First-principles data

r²SCAN+rVV10 on rescaled r²SCAN geometries run on ZrN (Fm-3m), He trapped at a vacancy of Zr, He next to 6 N, including the vacancy's formation, He taken from He gas, removed Zr referred to the pure element (remark: not checked against measurements) finished: dissolution energy neglecting zero-point vibrations = 3.34 eV, solution energy including r2SCAN zero-point energy = 3.42 eV
optB86b-vdW on r²SCAN geometries run on Nb2N (P-31m), cadmium at the nitrogen position, lowest-energy inequivalent site, rich limits bounded by the elemental phases or spontaneous vacancy formation, competing compounds not considered (remark: not checked against measurements) finished: dissolution energy of Cd from bulk Cd (Nb-rich) = 6.36 eV, dissolution energy of Cd from bulk Cd (N-rich) = 9.51 eV
PBEsol on r²SCAN geometries run on an extra Ag atom in hydrogenated amorphous silicon carbide (SiC:H) with 42% H, charge +1, Fermi level at mid-gap, mean over cells' lowest sites (remark: not checked against measurements; the glass is a bond-switching model) finished: dissolution energy relative to bulk Ag = 2.39 eV, dissolution energy with respect to a free Ag atom = -0.70 eV
r²SCAN on r²SCAN+rVV10 geometries run on silicon-rich hydrogenated amorphous silicon nitride (SiN:H) with 13% H (modelled as Si52N56H16), one NH3 molecule, at one cell's lowest site, centred 2.41 Å from the nearest atom of the undisturbed glass, closest contact H to H 2.11 Å (remark: not checked against measurements; the glass is a bond-switching model; for the intact gas, which may also react with the glass) finished: E_sol (vs. free gas, < 0 if bound) = -0.17 eV